Calculated properties

With r²SCAN, we obtain for tetragonal Ag2CuPd9 in No. 123 a heat of formation of -0.04 eV per atom.
Calculations on tetragonal AgLaSbO in No. 129 with r²SCAN yield a heat of formation of -1.82 eV per atom.
With r²SCAN, we obtain for Cs5PaF9 in Cmc21 a heat of formation of -3.38 eV per atom.
With r²SCAN, we obtain for tetragonal IrCo2V in No. 123 a heat of formation of -0.22 eV per atom.
Calculations on orthorhombic V4GeC2 in No. 63 with r²SCAN yield a heat of formation of -0.55 eV per atom.
With r²SCAN, we obtain for LaScSi3 in Cmcm a heat of formation of -0.72 eV per atom.
With r²SCAN, we obtain for ScCu8Ga3 in P3m1 a heat of formation of -0.11 eV per atom.
With r²SCAN, we obtain for monoclinic Os2SrRbO8 in No. 12 a heat of formation of -1.55 eV per atom.
With r²SCAN, we obtain for tetragonal RuZrHf in No. 107 a heat of formation of -0.47 eV per atom.
With r²SCAN, we obtain for Ca2MgAl in P4/mmm a heat of formation of -0.15 eV per atom.
With r²SCAN, we obtain for monoclinic RhRu5 in No. 8 a heat of formation of 0.00 eV per atom.
Calculations on monoclinic GaY4SeS2 in No. 10 with r²SCAN yield a heat of formation of -1.84 eV per atom.
With r2SCAN+rVV10, we obtain for orthorhombic Cu2P8Se3I2 in No. 57 a heat of formation of -0.15 eV per atom.
Calculations on Y6Sb3As2Te in C2/m with r2SCAN+rVV10 yield a heat of formation of -1.59 eV per atom.
With r²SCAN, we obtain for TiCrNi14 in P4/mmm a heat of formation of -0.08 eV per atom.
Calculations on tetragonal Y5Te4S in No. 139 with r2SCAN+rVV10 yield a heat of formation of -1.67 eV per atom.
With r2SCAN+rVV10, we obtain for C19H11F3FeO4 in P-1 a heat of formation of -0.35 eV per atom.
Calculations on cubic RhCo6Sc12 in No. 204 with r²SCAN yield a heat of formation of -0.20 eV per atom.
With r²SCAN, we obtain for tetragonal PdCoCaGe2 in No. 119 a heat of formation of -0.55 eV per atom.
Calculations on BaCa3Pd in Cm with r²SCAN yield a heat of formation of -0.30 eV per atom.
Calculations on Cs2BaU2O7 in I4/mmm with r2SCAN+U yield a heat of formation of -3.17 eV per atom.
With r²SCAN, we obtain for monoclinic Pt2Ca2Sr3 in No. 15 a heat of formation of -0.67 eV per atom.
With r2SCAN+U, we obtain for triclinic CoS2O8 in No. 1 a heat of formation of -1.20 eV per atom.
With r²SCAN, we obtain for Pd2Pt3Cu2 in C2/m a heat of formation of -0.06 eV per atom.